{"compound": "In-Zn-O in the amorphous phase (In:Zn at. ratio 5:1)", "system": "In atom (bonded to 6 O; 3.50 Å from the defect) at interstitial H (charge -1; as H on metal; nearest metals Zn at 1.6 Å, In at 1.9 Å, In at 2.9 Å, Zn at 3.1 Å and In at 3.5 Å)", "method": "HSE06 on r²SCAN geometries", "remark": "such values missed their lab check, which had only other elements; a learned potential made the glass; usually not the lowest form at this charge", "QCC C_Q for In-115 [MHz]": 267}
{"compound": "the reaction CO2* → CO* + O* on Rh(211) precovered with 15.0 O per nm²", "system": "1.07 nm² cell", "method": "harmonic transition-state theory on rev-vdW-DF2", "remark": "this method missed its lab check on clean surfaces' barriers; an adsorbed state may be short-lived; the barrier may be too high, as the path starts above the reactants' lowest state; the layer rearranges into a higher form than its reference, and a lower one may exist; the search may have missed a lower arrangement of the layer", "log10(k_rev/s⁻¹) at 300 °C, per site at unit coverages": 7.9}
{"compound": "gas-phase reaction Ti(C5Me5)(NEtMe)3 → Ti(C5Me5)(NEtMe)2 + NEtMe", "method": "PBE0-D3(BJ)", "remark": "not checked against measurements", "bond dissociation enthalpy, ΔH_298 [kJ/mol]": 245.5, "reaction entropy at 298 K and 1 bar [J/(mol K)]": 240}
{"compound": "CNH(a) → NH(a) + C(a) on the ruthenium (10-11) surface", "method": "harmonic transition-state theory on rev-vdW-DF2", "remark": "this method missed its lab check on barriers", "log10(k_f/s⁻¹) at 200 °C": 4.4, "log10(k_f/s⁻¹) at 300 °C": 5.9, "log10(k_f/s⁻¹) at 400 °C": 6.9, "log10(k_rev/s⁻¹) at 300 °C, per site at unit coverages": -4.6}
{"compound": "h-BN-like AlN constrained to flat layers with 8.33% cation-site In forming continuous columns along [0001]", "system": "supercell of Al44In4N48, σ_ij = 0 for all components", "method": "r²SCAN+rVV10", "ECN of Al": 4.5, "average bond length of Al [Å]": 1.950, "ECN of In": 5.0, "average bond length of In [Å]": 2.123, "ECN of N": 4.5, "average bond length of N [Å]": 1.960}
{"compound": "amorphous InGaZnO4", "system": "Zn atom (neighbours O at 1.92, 2.00 and 2.08 Å; H at 1.69 Å; nearest metal Ga at 2.99 Å; 1.69 Å from the defect) at an O vacancy holding two H (charge 0; as two H on metals; the missing O was bonded to 1 Ga and 2 Zn; nearest metals Zn at 1.5 Å, Zn at 2.7 Å, Zn at 2.8 Å, Zn at 3.5 Å and Ga at 3.5 Å)", "method": "HSE06 ΔSCF on r²SCAN geometries", "remark": "not checked against measurements; a learned potential made the glass; the structure isn't a minimum in HSE06; includes a lasting rearrangement of the glass", "Zn 2p XPS binding energy shift vs. the mean over Zn atoms in the defect-free film [eV]": 0.13}
{"compound": "the gas-phase reaction GaMe2(iPr) → GaHMe2 + propene", "method": "PBE0-D3(BJ)", "remark": "not checked against measurements", "reaction enthalpy ΔH_r at T = 298 K [kJ/mol]": 103.1, "reaction entropy at 298 K and 1 bar [J/(mol K)]": 152}
{"compound": "an isolated pair of neutral Ba and Hg atoms", "system": "lowest electronic state found", "method": "scalar-relativistic r²SCAN", "energy of the highest occupied orbital at an internuclear distance of 1.5 Å [eV]": -3.09, "energy of the highest occupied orbital at an internuclear distance of 1.6 Å [eV]": -2.99, "energy of the highest occupied orbital at an internuclear distance of 1.8 Å [eV]": -2.76, "energy of the highest occupied orbital at an internuclear distance of 2 Å [eV]": -2.54, "energy of the highest occupied orbital at an internuclear distance of 2.2 Å [eV]": -2.37, "energy of the highest occupied orbital at an internuclear distance of 2.4 Å [eV]": -2.91}
{"compound": "(La, Al) co-substituted perovskite SrTiO3 (1 La on Sr sites and 1 Al on Ti sites per 4 formula units)", "system": "lowest-energy arrangement considered, (111) film with in-plane lattice parameters fixed to those of SrRuO3, SG P1", "method": "r²SCAN+rVV10", "remark": "not checked against measurements; for one orientation of the dopants", "average Sr bond length [Å]": 2.727, "minimum first-shell bond length R_min of Sr [Å]": 2.589, "ECoN(Sr)": 11.3, "maximum Sr displacement from the ideal position [Å]": 0.07, "average La bond length [Å]": 2.676, "minimum first-shell bond length R_min of La [Å]": 2.562}
{"compound": "short-circuited SrRuO3/BaTiO3/SrRuO3 (001) capacitor with a tetragonal P4mm film and RuO2-terminated electrodes", "system": "13 cation layers, BaO-terminated, cubic perovskite SrRuO3 strained to match the film, abrupt interfaces, single domain", "method": "r²SCAN+rVV10", "remark": "not checked against measurements", "minimum principal strain of the electrode matched to the film (tensile positive) [%]": 1.2, "first principal strain ε_1 of the electrode lattice-matched to the film (tension positive) [%]": 1.2}
{"compound": "gas-phase DEA reaction CoH2Cl + e⁻ → CoHCl + H⁻", "method": "B2GP-PLYP-D3(BJ)//ωB97X-D3(BJ)", "remark": "not checked against measurements; a ground state's spin is unsure; a species has a lower, rearranged form", "reaction threshold energy from thermochemistry at 0 K [eV]": 0.36}
{"compound": "ScSi", "space_group": "No. 63", "system": "randomly distributed Si vacancies, 12% of Si sites, equivalent to 6.2 per 100 total lattice sites, no thermal vibrations, isotropic average", "method": "LDA + Kubo-Greenwood on PBEsol geometries", "remark": "not checked against measurements; run without spin, though such a defect may be magnetic", "ρ_0 [micro-ohm cm]": 126, "concentration-normalised residual resistivity of the defects [μΩ cm per % of sites]": 20}
{"compound": "otherwise H-covered Si(110)", "system": "band of the umbrella of CH3 bonded to Si (one mode per cell) at the reacting site before the step SiH2CH3* → SiH* + CH4(g) (at two bonded surface atoms (Si-SiH2CH3 and Si-H)), 1.3 nm² cell", "method": "r²SCAN+rVV10", "remark": "not checked against measurements; this method's intensities are noisy on Si and Ge, and weak ones by twofold or more", "IR band intensity per simulation cell (electric field along the surface normal) [km/mol]": 2.1}
{"compound": "the aqueous cleavage of the Si-Sn bond of SiH3-SnH3 (a cluster model of SiGeSn) by OH⁻", "system": "3 further explicit waters, etchant at 1 mol/L, associative path", "method": "LC-ωPBE-D3(BJ)/SMD//B3LYP-D4", "remark": "this method missed its lab check; a structure keeps a stray imaginary mode", "Gibbs free energy of the product complex relative to the separated reactants at 25 °C [kJ/mol]": -53.0}
{"compound": "amorphous TiO2 with 4.1 OH per nm²", "system": "tricarbonyl(trimethylenemethane)ruthenium adsorbed on a full inhibitor layer of acetylacetone (enol) (bound by Hacac + OH* → C5H7O2* + H2O; 2.0 per nm²), less one molecule per cell,, 1.46 nm² cell", "method": "transition-state theory on rev-vdW-DF2//r²SCAN+rVV10", "remark": "not checked against measurements; one patch of a glass that a learned potential made; with estimated vibrations", "Arrhenius activation energy of molecular desorption at 250 °C [eV]": 0.51, "log10 of the first-order rate constant for molecular desorption in s⁻¹ at 150 °C": 11.5, "log10 of the first-order rate constant for molecular desorption in s⁻¹ at 250 °C": 12.7}
{"compound": "nitrogen–osmium neutral-atom pair in isolation", "system": "lowest-energy state found, zero impact parameter, as a function of c.m. collision energy", "method": "scalar-relativistic MP2", "remark": "not checked against measurements", "classical turning point at 300 eV [Å]": 0.662, "classical turning point at 1000 eV [Å]": 0.4633, "classical turning point at 3000 eV [Å]": 0.3129}